[r2SCAN] Eu2Ir2Si (No. 15): mean atomic volume = 21.1 Å³ per atom